DFT results

## Te-site O2 substitutional in a freestanding trigonal-prismatic (2H) MoTe2 monolayer
rev-vdW-DF2 results
remark: not checked against measurements
formation enthalpy of the neutral defect with respect to O2(g) and Te(s): -2.87 eV

## free-standing 1T-HfS2 monolayer with Zr at the Hf site
r2SCAN+rVV10 results
remark: not checked against measurements
formation energy when neutral (from hcp Zr and hcp Hf): 0.03 eV